Simulation summary

## Ta$_3$NbCN$_3$ (Cm, #8)
DFT-PBE results
DOS near E$_F$ (about ±0.2 eV): 0.326 states/eV per atom

## CdI2-type platinum diselenide, +1.5% (0001) biaxial strain
LDA (VWN) results
DOS near E$_F$ (about ±0.2 eV): 0.257 states/eV per atom

## HfTe2 (P-3m1), +1% biaxial strain in the (0001) plane
PBE+D3(BJ) results
DOS near E$_F$ (about ±0.2 eV): 0.278 states/eV per atom
⟨v$_F$⟩: 4.769 10⁵ m/s
ΔE vs. the undeformed cell: 1.539 meV/atom
mean in-plane stress (negative in compression): 0.835 GPa

## TaNbCN (Pmm2, #25), uniaxial strain ∥ [010]: +3%, transverse dimensions constant
DFT-PBE results
DOS near E$_F$ (about ±0.2 eV): 0.577 states/eV per atom
⟨v$_F$⟩: 3.455 10⁵ m/s
ΔE vs. the undeformed cell: 15.66 meV/atom
axial stress under uniaxial loading (tensile positive): 14.61 GPa

## Li$_2$Mg$_4$CoAu intermetallic (R-3m, #166), -2.4% uniaxial deformation along [0001]
DFT-r2SCAN results
DOS near E$_F$ (about ±0.2 eV): 0.501 states/eV per atom

## InBP$_2$ (P3m1, #156)
r²SCAN+D3(BJ) results
DOS near E$_F$ (about ±0.2 eV): 0.053 states/eV per atom

## gold (I4/mmm, #139)
DFT-r2SCAN results
DOS near E$_F$ (about ±0.2 eV): 0.268 states/eV per atom
⟨v$_F$⟩: 14.61 10⁵ m/s
single-crystal elastic constant C11: 138.7 GPa
single-crystal elastic constant C12: 143.7 GPa
single-crystal elastic constant C13: 143.8 GPa
single-crystal elastic constant C33: 215.4 GPa

## monoclinic MoVZrSi6 (P2, monoclinic)
RPBE results
DOS near E$_F$ (about ±0.2 eV): 0.365 states/eV per atom

## In$_3$NPAs (P3m1, #156), +4.5% (0001) biaxial strain
WC results
DOS near E$_F$ (about ±0.2 eV): 0.097 states/eV per atom

## Ir$_2$Cu$_3$Al$_3$ intermetallic (P-6m2, #187), at 2 gigapascals
DFT-PBE results
DOS near E$_F$ (about ±0.2 eV): 0.411 states/eV per atom

## D023 zirconium trialuminide, +4.5% (001) biaxial strain, out-of-plane dimension fixed
DFT-PBE results
DOS near E$_F$ (about ±0.2 eV): 0.325 states/eV per atom
ΔE vs. the undeformed cell: 52.93 meV/atom
mean in-plane stress (negative in compression): 9.641 GPa

## Nb$_2$CSi (R-3m, #166)
DFT-r2SCAN results
DOS near E$_F$ (about ±0.2 eV): 0.601 states/eV per atom
⟨v$_F$⟩: 4.684 10⁵ m/s